Simulation summary

Sr4Ta2O9 (space group P63/m), holes / r2SCAN + SOC (remark: The holes are so heavy that they may hop rather than move in bands, which the calculation assumes) / S at carrier concentration 1e+18 cm⁻³ and T = 900 K: 836 μV K⁻¹ / S at carrier concentration 1e+19 cm⁻³ and T = 900 K: 638 μV K⁻¹ / S at carrier concentration 1e+20 cm⁻³ and T = 900 K: 440 μV K⁻¹ / S at carrier concentration 1e+21 cm⁻³ and T = 900 K: 241 μV K⁻¹
Cu2BeGeTe4 (space group I-4), holes / r2SCAN + SOC (remark: The undoped crystal's own electrons and holes change the coefficient by 10 μV/K or more up to 10¹⁹ per cm³ at 300 K, up to 10²⁰ at 600 K and up to 10²⁰ at 900 K, and the second set's often at heavier doping and lower temperature too. Those values, of which some even have their sign reversed, hang on the gap, and on giving electrons and holes the same relaxation time. r2SCAN usually makes a gap too narrow. HSE06 gives these bands a gap of 0.52 eV) / S at carrier concentration 1e+18 cm⁻³ and T = 900 K: -8 μV K⁻¹ / S at carrier concentration 1e+19 cm⁻³ and T = 900 K: 12 μV K⁻¹ / S at carrier concentration 1e+20 cm⁻³ and T = 900 K: 138 μV K⁻¹ / S at carrier concentration 1e+21 cm⁻³ and T = 900 K: 94 μV K⁻¹